Computed values

G0W0@ωB97X-D3(BJ)//ωB97X-D3(BJ) gives gaseous Si(OMe)3(O2CH) (name: (formato)trimethoxysilane) (remark: not checked against measurements) a binding energy of occupied level 16 (counted from the highest, with levels of like energy grouped) of 21.4 eV, a binding energy of occupied level 17 (counted from the highest, with levels of like energy grouped) of 22.7 eV, a binding energy of occupied level 18 (counted from the highest, with levels of like energy grouped) of 23.2 eV, a binding energy of occupied level 19 (counted from the highest, with levels of like energy grouped) of 31.3 eV, a binding energy of occupied level 20 (counted from the highest, with levels of like energy grouped) of 32.2 eV and a binding energy of occupied level 21 (counted from the highest, with levels of like energy grouped) of 33.9 eV.